First-principles data

FrAt2 in C2/m, #12 by r2SCAN+rVV10 => electrons per atom (filled shells, At 6p) 5.4, band centre from the valence band top (filled shells, At 6p) -1.60 eV
intermetallic Pd2ZnIn in P4/mmm, #123 by DFT-r2SCAN => electrons per atom (filled shells, Pd 4d) 9.5, band centre from the Fermi level (filled shells, Pd 4d) -3.28 eV, electrons per atom (filled shells, Zn 3d) 10, band centre from the Fermi level (filled shells, Zn 3d) -7.45 eV, electrons per atom (filled shells, In 5s) 1.0, band centre from the Fermi level (filled shells, In 5s) -6.76 eV
zirconium ruthenium silicide ZrRuSi in P-62m, #189 by DFT-r2SCAN => electrons per atom (filled shells, Zr 4d) 3.0, band centre from the Fermi level (filled shells, Zr 4d) -2.82 eV, electrons per atom (filled shells, Ru 4d) 7.4, band centre from the Fermi level (filled shells, Ru 4d) -2.75 eV, electrons per atom (filled shells, Si 3p) 2.9, band centre from the Fermi level (filled shells, Si 3p) -3.65 eV
nickel manganese telluride NiMn2Te6 in P-31m, #162 by r2SCAN+rVV10 => electrons per atom (filled shells, Ni 3d) 8.8, band centre from the Fermi level (filled shells, Ni 3d) -2.61 eV, electrons per atom (filled shells, Mn 3d) 5.5, band centre from the Fermi level (filled shells, Mn 3d) -3.40 eV, electrons per atom (filled shells, Te 5s) 1.9, band centre from the Fermi level (filled shells, Te 5s) -11.49 eV
iron tantalum telluride FeTaTe4 in Pmn21, #31 by r2SCAN+rVV10 => electrons per atom (filled shells, Fe 3d) 6.9, band centre from the Fermi level (filled shells, Fe 3d) -2.54 eV, electrons per atom (filled shells, Ta 5d) 4.1, band centre from the Fermi level (filled shells, Ta 5d) -2.85 eV, electrons per atom (filled shells, Te 5s) 1.8, band centre from the Fermi level (filled shells, Te 5s) -11.65 eV
C4H16Cl2N2O10 in P21/c, #14 by r2SCAN+rVV10 => electrons per atom (filled shells, C 2p) 2.9, band centre from the valence band top (filled shells, C 2p) -4.25 eV, electrons per atom (filled shells, H 1s) 0.5, band centre from the valence band top (filled shells, H 1s) -5.19 eV, electrons per atom (filled shells, O 2p) 4.8, band centre from the valence band top (filled shells, O 2p) -2.64 eV
barium platinum copper arsenide Ba2Pt4CuAs3 in P-4m2, #115 by DFT-r2SCAN => electrons per atom (filled shells, Ba 5p) 6.0, band centre from the Fermi level (filled shells, Ba 5p) -13.10 eV, electrons per atom (filled shells, Pt 5d) 9.1, band centre from the Fermi level (filled shells, Pt 5d) -3.34 eV, electrons per atom (filled shells, Cu 3d) 9.8, band centre from the Fermi level (filled shells, Cu 3d) -2.42 eV
lithium barium mercury antimonide Li3Ba2HgSb4 in P-4m2, #115 by r2SCAN+rVV10 => electrons per atom (filled shells, Ba 5p) 6.0, band centre from the Fermi level (filled shells, Ba 5p) -13.90 eV, electrons per atom (filled shells, Hg 5d) 9.9, band centre from the Fermi level (filled shells, Hg 5d) -7.63 eV, electrons per atom (filled shells, Sb 5s) 1.8, band centre from the Fermi level (filled shells, Sb 5s) -9.16 eV
intermetallic SrAuInGa2 in Imm2, #44 by DFT-r2SCAN => electrons per atom (filled shells, Au 5d) 9.6, band centre from the Fermi level (filled shells, Au 5d) -5.05 eV, electrons per atom (filled shells, In 5s) 1.1, band centre from the Fermi level (filled shells, In 5s) -5.75 eV, electrons per atom (filled shells, In 5p) 2.2, band centre from the Fermi level (filled shells, In 5p) -3.39 eV
intermetallic CoIr in C2/m, #12 by DFT-r2SCAN => electrons per atom (filled shells, Co 3d) 7.7, band centre from the Fermi level (filled shells, Co 3d) -2.68 eV, electrons per atom (filled shells, Ir 5d) 7.9, band centre from the Fermi level (filled shells, Ir 5d) -3.78 eV
cerium nickel phosphide Ce2Ni12P7 in P-6, #174 by DFT-r2SCAN => electrons per atom (filled shells, Ce 5d) 2.8, band centre from the Fermi level (filled shells, Ce 5d) -3.64 eV, electrons per atom (filled shells, Ce 4f) 1.1, band centre from the Fermi level (filled shells, Ce 4f) -0.85 eV, electrons per atom (filled shells, Ni 3d) 8.8, band centre from the Fermi level (filled shells, Ni 3d) -2.39 eV
intermetallic BaAuIn in P-62m, #189 by DFT-r2SCAN => electrons per atom (filled shells, Ba 5p) 6.0, band centre from the Fermi level (filled shells, Ba 5p) -13.86 eV, electrons per atom (filled shells, Au 5d) 9.7, band centre from the Fermi level (filled shells, Au 5d) -4.57 eV, electrons per atom (filled shells, In 5s) 1.5, band centre from the Fermi level (filled shells, In 5s) -5.03 eV
niobium oxide dibromide (NbOBr2) in C2, #5 by r2SCAN+rVV10 => electrons per atom (filled shells, Nb 4d) 3.2, band centre from the valence band top (filled shells, Nb 4d) -3.22 eV, electrons per atom (filled shells, O 2p) 4.7, band centre from the valence band top (filled shells, O 2p) -4.02 eV, electrons per atom (filled shells, Br 4p) 5.2, band centre from the valence band top (filled shells, Br 4p) -2.99 eV
gallium hafnium nitride GaHf3N2 in P63/mmc, #194 by DFT-r2SCAN => electrons per atom (filled shells, N 2p) 4.1, band centre from the Fermi level (filled shells, N 2p) -5.63 eV
Fr2SnTe2Se in C2/m, #12 by r2SCAN+rVV10 => electrons per atom (filled shells, Sn 5s) 1.3, band centre from the valence band top (filled shells, Sn 5s) -7.51 eV, electrons per atom (filled shells, Sn 5p) 2.2, electrons per atom (filled shells, Te 5s) 1.8, band centre from the valence band top (filled shells, Te 5s) -9.72 eV, electrons per atom (filled shells, Te 5p) 4.8
intermetallic CoPt2Al4 in R-3m, #166 by DFT-r2SCAN => electrons per atom (filled shells, Co 3d) 8.0, band centre from the Fermi level (filled shells, Co 3d) -1.90 eV, electrons per atom (filled shells, Pt 5d) 9.0, band centre from the Fermi level (filled shells, Pt 5d) -4.78 eV, electrons per atom (filled shells, Al 3p) 2.2, band centre from the Fermi level (filled shells, Al 3p) -4.42 eV